Simulation summary

Task: estimate the MS-B86bl result for CoRhPt$_4$ (space group Cmmm, no. 65) (1 + 1 superlattice).
Answer: total magnetic moment per atom 0.6 μB/atom

Task: estimate the r²SCAN+D3(BJ) result for a two-dimensional crystal of SnHgSe$_2$.
Answer: unit cell dimension a 4.212 Å, ⟨d$_{NN}$⟩ 2.674 Å and out-of-plane distance between the outermost atoms 5.065 Å

Task: estimate the vdW-DF-C09 result for Hf$_2$GaC (space group R-3m, no. 166).
Answer: DOS near E$_F$ (about ±0.4 eV) 0.303 states/eV per atom

Q: What does r²SCAN+D3(BJ) give for a two-dimensional crystal of CdBr$_2$ (two layers, turned 180°, Br over Cd)?
A: The CBM depth below vacuum is 3.9 eV.

Q: What does DFT (r2SCAN) give for SrMg$_2$SnGe (space group I4mm, no. 107) (3 + 3 superlattice)?
A: The enthalpy of formation is -0.5 eV/atom.

Task: estimate the DFT (r2SCAN) result for FeRuAlP (space group Pmm2, no. 25) (1 + 1 superlattice).
Answer: total magnetic moment per atom 0.4 μB/atom

Q: What does TM give for MgLaCu$_2$ (space group P6$_3$/mmc, no. 194)?
A: The DOS near E$_F$ (about ±0.4 eV) is 0.698 states/eV per atom.

Q: What does DFT (r2SCAN) give for PtSi$_2$ (space group Fm-3m, no. 225)?
A: The enthalpy of formation is -0.4 eV/atom.